DFT results

We ran PW6B95-D3(BJ)//ωB97X-D3(BJ) on the gas-phase proton-transfer reaction TaHF4 + H2 → TaH2F3 + HF (remark: the same calculation in ωB97M-V missed its lab check on activation energies; the saddle lies below the separated products) and found that its enthalpic barrier at 298 K from infinitely separated reactants along the singlet reaction path is 159.3 kJ/mol.

When an In atom (bonded to 5 O; to 6 O without the defect; 2.62 Å from the defect) at an O vacancy with one H 2.4 Å away (charge -1; as H on metal; the missing O was bonded to 2 In, 1 Ga and 1 Zn; the metals nearest to the vacant site are In at 1.7 Å, Ga at 1.9 Å, Zn at 2.3 Å, In at 2.6 Å and Zn at 3.4 Å) in amorphous In-Ga-Zn-O (In:Ga:Zn = 1:3:6) is calculated with HSE06 on r2SCAN geometries (remark: such values missed their lab check, which had only other elements; a learned potential made the glass; it may ionize in a larger cell; metals trap two of the electrons, and in HSE06 such forms are almost never as stable as charge +1), the ¹¹⁵In C_Q is -296 MHz.

When inward hopping of B at the Al termination of Al3Ti(110) (1.4 B/nm², most stable site at depth ≤ 2.15 Å → most stable site at 2.15–5 Å depth) is calculated with RPBE on rescaled rev-vdW-DF2 geometries (remark: not checked against measurements), the overall barrier height excluding zero-point energy is 1.41 eV.

We ran r²SCAN on B on Ga's site next to Be on Ga's site in wurtzite GaN in P63mc (charge 0, Cs symmetry, atom: the defect's Be, with 3 N as neighbours) and found that its largest principal self-force constant with all other atoms frozen is 15.4 eV/Å², its second-largest eigenvalue of the single-atom Hessian (all other atoms frozen) is 14.5 eV/Å² and its on-site force constant along the softest direction (all other atoms fixed) is 7.50 eV/Å².

We ran RPBE on 2-atom Nb cluster on the Ti(0001) surface (most stable configuration found, no reaction with the surface) (remark: the same calculation in r2SCAN+rVV10 missed its lab check; the slab's magnetism may be an artefact) and found that its average adatom–adatom binding energy per atom of the cluster, isolated-adatom reference (positive = attractive) is 0.49 eV, its dissociation energy for loss of one atom as an isolated adatom is 0.98 eV, its formation energy per atom relative to the bulk metal is 0.93 eV and its energy released per atom on forming the adsorbed cluster from free gas-phase atoms (positive if exothermic) is 5.45 eV.

When one triplet O2 molecule in amorphous-phase Hf2Si2O5N2 (energetically preferred site in one glass model, centered 2.63 Å from the nearest atom of the unperturbed network, closest approach O–O at 2.66 Å) is calculated with PBE0-D3(BJ) on r2SCAN+rVV10 geometries (remark: not checked against measurements; a learned potential made the glass; the search can miss sites where the gas takes an electron or reacts), the solution energy (relative to the free gas, negative if bound) is 0.07 eV.

We ran r²SCAN on an O atom (of a hydroxyl; neighbours Zn at 1.93 Å (which has 4 O), Zn at 1.94 Å (4 O); H at 0.980 Å; 0.98 Å from the defect) at interstitial H (charge -1; as a hydroxyl; nearest metals Zn at 2.5 Å, Zn at 2.6 Å, Zn at 2.7 Å, In at 2.9 Å and Zn at 3.2 Å) in a-InZnO (In:Zn = 1:1) (remark: not checked against measurements; a learned potential made the glass; it may ionize in a larger cell; metals trap two of the electrons, and in HSE06 such forms are almost never as stable as charge +1; without the cell's charged background, about 0.2 eV higher per unit of positive charge; with the core hole its sign may differ) and found that its initial-state O 1s core-level shift (CLS) from the mean O binding energy in the defect-free film is 0.23 eV and its initial-state O 1s core-level binding energy shift relative to the same atom in the defect-free structure is -0.27 eV.

When silver at the silicon position in zinc-blende SiGe (an ordered alloy, charge -1, spin 1, about C3v symmetry, nucleus: Ag with 4 Ge at 2.44 to 2.51 Å, part of the defect and with the most spin) is calculated with HSE06 (remark: transition-metal guests' couplings missed their lab check; the ground state is unsure; the orbital term is left out, and may be large), the b(¹⁰⁷Ag) (A∥ = a + 2b) is 7.52 MHz.

We ran LAK ΔSCF on r2SCAN geometries on an In atom (with a share of the trapped electrons; neighbours O at 2.14, 2.18, 2.20 and 2.51 Å; nearest metal Ga at 2.67 Å; 1.65 Å from the defect) at an O vacancy (charge 0; the missing O was bonded to 1 In and 2 Ga; nearest metals Ga at 1.5 Å, In at 1.6 Å, Ga at 2.6 Å, Ga at 3.3 Å and In at 3.4 Å) in amorphous In-Ga oxide (In:Ga = 1:1) (remark: not checked against measurements; a learned potential made the glass) and found that its In 3d BE shift vs. mean In BE of the defect-free film is -0.01 eV.

When the reaction O(surface) + Cl2(g) → 2 Cl(surface) + 1/2 O2(g) on initially bare MgO(100), after replacing 5.7 O per nm² by 2 Cl each (1.41 nm² cell) is calculated with HSE06//r2SCAN+rVV10 (remark: not checked against measurements; a rebuilt layer, which a real surface needn't reach), the mean energy of reaction for building up this coverage from zero is -0.31 eV.

When a C atom (in C6H17N3Zr; bonded to 2 H and N) of the adsorbed product of the step O-Zr(NMe2)3* + H → O-Zr(NMe2)2(NMeCH2)* + H2 (earlier: Zr(NMe2)4 binds at O-H and loses NMe2 as HNMe2) on α-cristobalite SiO2 (101) with silanol number αOH = 4.9 nm⁻² (single silanols) (θ = 0.61 nm⁻²) is calculated with HSE06 ΔSCF on r2SCAN+rVV10 geometries (remark: not checked against measurements; the product may have lower forms; about the mean of a spin-split line), the ΔEB C 1s relative to Zr(NMe2)4 in the gas phase, C with 3 H and N neighbours, averaged over 8 atoms is -1.37 eV.

We ran HSE06 ΔSCF on r2SCAN geometries on an O atom (neighbours Ga at 1.84 Å (which has 5 O), Ga at 2.01 Å (6 O), In at 2.14 Å (5 O), In at 2.33 Å (5 O); 2.84 Å from the defect) at an O vacancy holding one H (charge +1; as H on metal; the missing O was bonded to 4 In; nearest metals In at 2.2 Å, In at 2.4 Å, In at 2.6 Å, In at 2.7 Å and Ga at 2.9 Å) in a-InGaO (In:Ga = 3:1) (remark: not checked against measurements; a learned potential made the glass; without the cell's charged background, about 0.2 eV higher per unit of positive charge) and found that its O 1s BE shift vs. mean O BE of the defect-free film is 0.52 eV.

We ran LAK on r2SCAN geometries on an O atom (bonded to 4 Zn; 3.58 Å from the defect) at an O vacancy holding one H (charge +1; as H on metal; the missing O was bonded to 2 Ga and 1 Zn; nearest metals Ga at 1.9 Å, Ga at 2.0 Å, Zn at 2.6 Å, Zn at 3.0 Å and Zn at 3.4 Å) in amorphous Ga-Zn oxide (Ga:Zn = 1:5) (remark: such values missed their lab check; a learned potential made the glass) and found that its ¹⁷O quadrupole coupling C_Q (eQV_zz/h) is -1.43 MHz.

When a surface Al atom (bonded to 3 N, and to C of the adsorbate; 0.2 Å above the adsorbate-free surface's top heavy atom) beside reacted GaEt3 (split into C4H10Ga (on Al and N) and C2H5 (on Al)) on clean AlN(10-10) surface (θ = 1.08 nm⁻²) is calculated with r2SCAN ΔSCF on r2SCAN+rVV10 geometries (remark: its lab check passed, but had no case like this; its calibration, in a metal, may not carry over; other products may be lower), the Al 2p3/2 binding energy (referenced to the vacuum level of the adsorbate-free surface, calibrated to one measured line) is 76.91 eV.

We ran r2SCAN+rVV10 on a single Mg adatom at a close-packed step of Pt(100) (remark: the program warned about an electronic state) and found that its first-neighbour Pt distance at the step foot is 2.63 Å, its Bader charge at the step's foot is 1.56 e and its unsigned Hirshfeld atomic spin moment at the foot of the step is 0.00 μ_B.

When EtCp adsorbed on Rh(100) is calculated with r2SCAN+rVV10//rev-vdW-DF2 (remark: the same calculation in rev-vdW-DF2 missed its lab check), the E_form using CH4 gas and H2 gas as references is 4.70 eV.

We ran r²SCAN on an In atom (bonded to 5 O; 3.99 Å from the defect) (the lower in shift of 2 such) at an O vacancy holding two H (charge 0; as two H on metals; the missing O was bonded to 2 In and 2 Zn; nearest metals In at 2.1 Å, Zn at 2.3 Å, In at 2.4 Å, Zn at 2.6 Å and Zn at 3.7 Å) in amorphous In-Ga-Zn-O (In:Ga:Zn = 5:1:3) (remark: not checked against measurements; a learned potential made the glass; with the core hole its sign may differ) and found that its initial-state In 1s core-level shift (CLS) from the mean In binding energy in the defect-free film is -0.12 eV and its initial-state In 1s core-level binding energy shift relative to the same atom in the defect-free structure is -0.27 eV.

When the reaction Si-O + CH3OH → Si-OCH3 + H-O of one molecule with one Si-O bond in amorphous HfSiO4 (at one 1.66 Å bond picked as typical, with the attacked Si bonded to 4 O, and the leaving O to 1 Si and 2 Hf at angles of 100° and 101° to the bond) is calculated with r2SCAN on r2SCAN+rVV10 geometries (remark: not checked against measurements; a learned potential made the glass; other bonds change too; the search is unsure in glasses with a metal), the pre-reactive complex energy relative to the separated reactants (free molecule and empty glass) is -0.03 eV.

When the V_Os–Br complex in Os-Al compound OsAl in Pm-3m, cubic (Br coordinated by 8 Al and 6 Os, vacancy formation energy included, Br referenced to Br2 gas and removed Os to elemental Os) is calculated with PBEsol on rescaled r2SCAN geometries (remark: not checked against measurements), the solution energy without ZPE correction is 3.19 eV and the solution energy including r2SCAN zero-point energy is 3.20 eV.

We ran HSE06 on an O vacancy near the interface of nitrided SiO2 on 4H-SiC(11-20) (at a depth of 2.6 Å in amorphous SiO2 from interface 1, 2-fold coordinated by Si) (remark: one site in one model) and found that its net spin polarization N↑ − N↓ in charge state 0 is 0.00 μ_B and its shortest Si–Si internuclear distance across the vacancy with defect charge q = 0 is 2.33 Å.

When the elementary step CHCN* → CH* + CN* over Al/Cu-terminated η2-CuAl(001) with lattice axes ordered b < c < a is calculated with harmonic transition-state theory on RPBE//rev-vdW-DF2, the log10(k1/s⁻¹), forward step, T = 200 °C is -8.4, the log10(k1/s⁻¹), forward step, T = 300 °C is -4.5, the log10(k1/s⁻¹), forward step, T = 400 °C is -1.8 and the log10 kb (s⁻¹ per site, unit coverages) at 300 °C is 0.4.

We ran r2SCAN+rVV10//rev-vdW-DF2 on the reaction TiCl4* + SiI3* → TiCl3* + SiClI3* on TiSi2(131) (C54) with a mixed Si/Ti termination (axis convention a < b < c) (remark: the same calculation in rev-vdW-DF2 missed its lab check; the saddle has no imaginary mode on a rigid slab; close to its periodic image, so may depend on the cell's size; a much lower path may exist; a reactant or product has no intact minimum; further bonds break past the saddle) and found that its activation energy relative to the separately adsorbed reactants is 1.70 eV.

We ran optB88-vdW//rev-vdW-DF2 on the reaction HCHO* → CH2* + O* on Mo(110) precovered with 2.3 (Cp) per nm² (1.75 nm² cell) (remark: the same calculation in rev-vdW-DF2 missed its lab check on clean surfaces' barriers; any barrier to entering the layer is left out) and found that its apparent activation energy relative to the gas-phase reactant is -1.89 eV.

When the etch step (*N)2(*NH)SiF + HF(g) + NH3(g) → (*N)2SiF2···*NH2 + NH3(g) (HF adding across the Si-N back bond (to *NH), with NH3 as the proton's relay) on beta-Si3N4 (0001) surface bearing 6.0 OH and 6.0 NH per nm² (cell area 1.50 nm²) is calculated with r2SCAN+rVV10 (remark: the surface is metastable, as it has a lower form), the zero-point correction to the activation barrier from the adsorbed state is -0.04 eV, the zero-point vibrational energy correction to the TS energy, with separated reactants as the zero of energy is 0.13 eV and the zero-point energy correction to the reaction energy, from separated reactants to separated products is 0.15 eV.